formula  system  functional  largest force drawing F back toward the surface [eV/Å]  fluorine height increase Δh at peak force [angstrom]  trajectory angle to the surface normal upon detachment of the fluorine [deg]  tangential kinetic energy of the fluorine atom as it breaks free of the surface [eV]  slab kinetic energy at the moment of F escape [eV]  greatest atomic displacement in the substrate at the instant the recoiling F escapes [angstrom]
Si(100)-(2×1), with one OH and one H on each dimer, and every OH on the same side of the row, then modified (OH replaced by F: 2.5 per nm²)  recoil ejection of F from the surface, kick along the outward normal to the F atom, which has 1 F-Si bond to the surface and lies 0.60 Å below the highest atom, 1.18 nm² cell at 0 K, one trajectory after a recoil of 6.895 eV  r2SCAN molecular dynamics  3.86  0.45  18  0.10  0.30  1.23